First-principles data

N vacancy decorated with 2 F atoms in the interfacial region of Si$_3$N$_4$ on the polar faces of GaN, at a depth of 1.4 Å in GaN, measured from interface 1 between its Ga face (0001) and Si$_3$N$_4$ / HISS (remark: one site in one model; a metastable level in HSE06; the defect moves or rebonds away from this site; the same calculation in HSE06 missed its lab check) / +1/0 CTL relative to the GaN VBM 3.86 eV / 0/-1 CTL relative to the GaN VBM 3.28 eV
N vacancy decorated with 2 H atoms in the interfacial region of Al$_2$O$_3$ on GaN(0001), at a depth of 1.5 Å in GaN, measured from interface 1 between its Ga face (0001) and Al$_2$O$_3$ / HISS (remark: one site in one model; the passivant doesn't stay bonded at the defect; the defect moves or rebonds away from this site; includes a wider rearrangement of the stack; its depth differs with its charge; the same calculation in HSE06 missed its lab check) / +5/+3 CTL relative to the GaN VBM 1.90 eV / +3/+1 CTL relative to the GaN VBM 2.31 eV
an O vacancy with added F near the interface of SiO2 on the polar faces of GaN, 1.4 Å into the amorphous SiO2 from interface 2, the N face, (000-1), of GaN against SiO2 / r2SCAN (remark: one site in one model; one charge is only metastable; its depth differs with its charge; the same calculation in HSE06 missed its lab check) / +1/-1 CTL relative to the GaN VBM 2.79 eV / 0/-1 CTL relative to the GaN VBM 2.37 eV